{"compound": "cubic SnAu₂Pa(1 1 0) surface", "space_group": "No. 225", "method": "RPBE", "dissociative adsorption barrier of gas-phase H₂ (RPBE) [eV]": 0.37, "dissociation barrier of adsorbed H₂ (RPBE) [eV]": 0.47, "E_TS for H₂ dissociation in RPBE [eV]": 0.37, "ΔE_ads of undissociated H₂ at the RPBE level [eV]": -0.10, "E_ads(dissociated H₂, adjacent fragments, RPBE) [eV]": 0.21}
{"compound": "tetragonal ZrGeSb(0 0 1) surface", "space_group": "No. 129", "method": "RPBE", "dissociative adsorption barrier of gas-phase H₂ (RPBE) [eV]": 1.25, "E_TS for H₂ dissociation in RPBE [eV]": 1.25, "E_ads(dissociated H₂, adjacent fragments, RPBE) [eV]": 0.26}
{"compound": "rock salt TiC(1 0 0) surface", "space_group": "No. 225", "method": "RPBE", "dissociative adsorption barrier of gas-phase H₂ (RPBE) [eV]": 0.91, "E_TS for H₂ dissociation in RPBE [eV]": 0.91, "E_ads(dissociated H₂, adjacent fragments, RPBE) [eV]": 0.89}
{"compound": "Fe2AlSi3", "space_group": "P4/nmm", "system": "(001) surface", "method": "RPBE", "remark": "on (001), nearest to Al", "dissociative adsorption barrier of gas-phase H₂ (RPBE) [eV]": 0.06, "E_TS for H₂ dissociation in RPBE [eV]": 0.06}
{"compound": "monoclinic Nb₆TiS₈(1 0 0) surface", "space_group": "No. 10", "method": "RPBE", "remark": "on (100), next to Nb", "dissociative adsorption barrier of gas-phase H₂ (RPBE) [eV]": 0.11, "E_TS for H₂ dissociation in RPBE [eV]": 0.11, "E_ads(dissociated H₂, adjacent fragments, RPBE) [eV]": -0.19}
{"compound": "tetragonal RuTmSi(0 0 1) surface", "space_group": "No. 129", "method": "RPBE", "dissociative adsorption barrier of gas-phase H₂ (RPBE) [eV]": 0.20, "dissociation barrier of adsorbed H₂ (RPBE) [eV]": 0.26, "E_TS for H₂ dissociation in RPBE [eV]": 0.20, "ΔE_ads of undissociated H₂ at the RPBE level [eV]": -0.05, "E_ads(dissociated H₂, adjacent fragments, RPBE) [eV]": -0.24}
{"compound": "tetragonal Pd₂LaGe₂(1 0 3) surface", "space_group": "No. 139", "method": "RPBE", "dissociative adsorption barrier of gas-phase H₂ (RPBE) [eV]": 0.45, "E_TS for H₂ dissociation in RPBE [eV]": 0.45, "E_ads(dissociated H₂, adjacent fragments, RPBE) [eV]": 0.29}
{"compound": "tetragonal Pd₂YGe₂(1 0 3) surface", "space_group": "No. 139", "method": "RPBE", "remark": "on (103), nearest to Ge", "dissociative adsorption barrier of gas-phase H₂ (RPBE) [eV]": 0.68, "dissociation barrier of adsorbed H₂ (RPBE) [eV]": 0.76, "E_TS for H₂ dissociation in RPBE [eV]": 0.68, "E_ads(dissociated H₂, adjacent fragments, RPBE) [eV]": 0.22}
{"compound": "tetragonal AlRh₂Mg₂(0 0 1) surface", "space_group": "No. 139", "method": "RPBE", "remark": "on (001), nearest to Mg", "dissociative adsorption barrier of gas-phase H₂ (RPBE) [eV]": 1.10, "E_TS for H₂ dissociation in RPBE [eV]": 1.10}
{"compound": "Fe5AlSi4", "space_group": "Cmmm", "system": "(010) surface", "method": "RPBE", "remark": "on (010), nearest to Fe", "dissociative adsorption barrier of gas-phase H₂ (RPBE) [eV]": 0.12, "dissociation barrier of adsorbed H₂ (RPBE) [eV]": 0.22, "E_TS for H₂ dissociation in RPBE [eV]": -0.10, "E_ads(dissociated H₂, adjacent fragments, RPBE) [eV]": -0.12}
{"compound": "CoCuGa3", "space_group": "P-3m1", "system": "(11-20) surface", "method": "RPBE", "dissociative adsorption barrier of gas-phase H₂ (RPBE) [eV]": 0.21, "dissociation barrier of adsorbed H₂ (RPBE) [eV]": 0.06, "ΔE_ads of undissociated H₂ at the RPBE level [eV]": -0.21, "E_ads(dissociated H₂, adjacent fragments, RPBE) [eV]": -0.33}
{"compound": "tetragonal CuTmAs₂(1 1 4) surface", "space_group": "No. 139", "method": "RPBE", "remark": "on (114), nearest to Cu", "dissociative adsorption barrier of gas-phase H₂ (RPBE) [eV]": 0.65, "E_TS for H₂ dissociation in RPBE [eV]": 0.65, "E_ads(dissociated H₂, adjacent fragments, RPBE) [eV]": 0.20}
{"compound": "monoclinic Ni₃TcGe₄(1 0 1) surface", "space_group": "No. 6", "method": "RPBE", "dissociative adsorption barrier of gas-phase H₂ (RPBE) [eV]": 0.09, "dissociation barrier of adsorbed H₂ (RPBE) [eV]": 0.06, "E_TS for H₂ dissociation in RPBE [eV]": -0.29, "ΔE_ads of undissociated H₂ at the RPBE level [eV]": -0.35, "E_ads(dissociated H₂, adjacent fragments, RPBE) [eV]": -0.33}
{"compound": "YRuSi", "space_group": "P4/nmm", "system": "(001) surface", "method": "RPBE", "dissociative adsorption barrier of gas-phase H₂ (RPBE) [eV]": 0.23, "E_TS for H₂ dissociation in RPBE [eV]": 0.23, "E_ads(dissociated H₂, adjacent fragments, RPBE) [eV]": -0.25}
{"compound": "ThRh2Ge2", "space_group": "I4/mmm", "system": "(103) surface", "method": "RPBE", "remark": "on (103), nearest to Rh", "dissociative adsorption barrier of gas-phase H₂ (RPBE) [eV]": 0.40, "E_TS for H₂ dissociation in RPBE [eV]": 0.40, "E_ads(dissociated H₂, adjacent fragments, RPBE) [eV]": 0.37}
{"compound": "orthorhombic ordered MgCuGa₀.₅Al₀.₅(0 1 0) surface", "space_group": "No. 63", "method": "RPBE", "remark": "on (010), nearest to Cu", "dissociative adsorption barrier of gas-phase H₂ (RPBE) [eV]": 1.00, "E_TS for H₂ dissociation in RPBE [eV]": 1.00, "E_ads(dissociated H₂, adjacent fragments, RPBE) [eV]": 0.21}
{"compound": "La2NiCuGa6", "space_group": "P4mm", "system": "(112) surface", "method": "RPBE", "dissociative adsorption barrier of gas-phase H₂ (RPBE) [eV]": 0.07, "dissociation barrier of adsorbed H₂ (RPBE) [eV]": 0.14, "E_TS for H₂ dissociation in RPBE [eV]": -0.07, "ΔE_ads of undissociated H₂ at the RPBE level [eV]": -0.21, "E_ads(dissociated H₂, adjacent fragments, RPBE) [eV]": -0.52}
{"compound": "ThURh2Pt2", "space_group": "P4/nmm", "system": "(001) surface", "method": "RPBE", "remark": "on (001), nearest to Pt", "dissociative adsorption barrier of gas-phase H₂ (RPBE) [eV]": 0.26, "E_TS for H₂ dissociation in RPBE [eV]": 0.26, "E_ads(dissociated H₂, adjacent fragments, RPBE) [eV]": -1.38}
{"compound": "monoclinic Ga₃NiCo₂(0 1 0) surface", "space_group": "No. 11", "method": "RPBE", "dissociative adsorption barrier of gas-phase H₂ (RPBE) [eV]": 0.21, "dissociation barrier of adsorbed H₂ (RPBE) [eV]": 0.11, "ΔE_ads of undissociated H₂ at the RPBE level [eV]": -0.20, "E_ads(dissociated H₂, adjacent fragments, RPBE) [eV]": -0.22}
{"compound": "trigonal Hf₄In₂N₃(0001) surface", "space_group": "No. 164", "method": "RPBE", "dissociative adsorption barrier of gas-phase H₂ (RPBE) [eV]": 1.03, "E_TS for H₂ dissociation in RPBE [eV]": 1.03, "E_ads(dissociated H₂, adjacent fragments, RPBE) [eV]": 0.41}
{"compound": "GdThCN", "space_group": "P4/mmm", "system": "(110) surface", "method": "RPBE", "dissociative adsorption barrier of gas-phase H₂ (RPBE) [eV]": 0.22, "E_ads(dissociated H₂, adjacent fragments, RPBE) [eV]": -0.38, "E_TS for H₂ dissociation in RPBE [eV]": 0.22}
{"compound": "hexagonal InPtAc(112̄1) surface", "space_group": "No. 189", "method": "RPBE", "dissociative adsorption barrier of gas-phase H₂ (RPBE) [eV]": 0.34, "E_TS for H₂ dissociation in RPBE [eV]": 0.34, "E_ads(dissociated H₂, adjacent fragments, RPBE) [eV]": -0.16}